Simulation summary

| Crystal | Space group | Method | Result |
|---|---|---|---|
| In4Ca5Ge | P4/mmm | DFT (r2SCAN) | average partial charge on calcium by Bader partitioning 1.31 e; average partial charge on indium by Bader partitioning -1.25 e; average partial charge on germanium by Bader partitioning -1.55 e |
| AgCeCsS3 | Cmcm | r2SCAN+rVV10 | average partial charge on cesium by Bader partitioning 0.82 e; average partial charge on silver by Bader partitioning 0.30 e; average partial charge on cerium by Bader partitioning 1.94 e; average partial charge on sulfur by Bader partitioning -1.02 e |
| NaV(AsO4)(CO3) | P21 | r2SCAN+U | average partial charge on sodium by Bader partitioning 0.91 e; average partial charge on vanadium by Bader partitioning 2.26 e; average partial charge on carbon by Bader partitioning 2.34 e; average partial charge on arsenic by Bader partitioning 2.88 e; average partial charge on oxygen by Bader partitioning -1.20 e |
| Ac2SbH3 | C2/m | DFT (r2SCAN) | average partial charge on actinium by Bader partitioning 1.88 e; average partial charge on antimony by Bader partitioning -1.68 e; average partial charge on hydrogen by Bader partitioning -0.69 e |
| Sn4In4Ag | I-42m | DFT (r2SCAN) | average partial charge on silver by Bader partitioning -0.48 e; average partial charge on indium by Bader partitioning 0.20 e; average partial charge on tin by Bader partitioning -0.08 e |
| Ta2CrHg2Se6 | C2/m | r2SCAN+rVV10 | average partial charge on mercury by Bader partitioning 0.06 e; average partial charge on chromium by Bader partitioning 1.19 e; average partial charge on tantalum by Bader partitioning 1.83 e; average partial charge on selenium by Bader partitioning -0.83 e |
| NaCaRh4Ge4 | P4/mmm | DFT (r2SCAN) | average partial charge on sodium by Bader partitioning 0.83 e; average partial charge on calcium by Bader partitioning 1.44 e; average partial charge on rhodium by Bader partitioning -0.58 e; average partial charge on germanium by Bader partitioning 0.02 e |
| Cs3As5O9 | P31m | DFT (r2SCAN) | average partial charge on cesium by Bader partitioning 0.89 e; average partial charge on arsenic by Bader partitioning 1.71 e; average partial charge on oxygen by Bader partitioning -1.25 e |